First-principles data

We ran harmonic transition-state theory on rev-vdW-DF2 on adsorbed Ti(CH3)Cl splitting into adsorbed TiCl and adsorbed CH3 on the Al-terminated (110) facet of Al3Ti, precovered with 5.7 Al(CH3) nm⁻² (1.4 nm² cell) (remark: this method missed its lab check on clean surfaces' barriers; the layer rearranges into a lower form than its reference; the layer has a lower arrangement that the search missed; the saddle has no imaginary mode on a rigid slab; the search may have missed a lower arrangement of the layer) and found that its 300 °C reverse rate constant per site at unit coverages, log10(k/s⁻¹) is 5.6.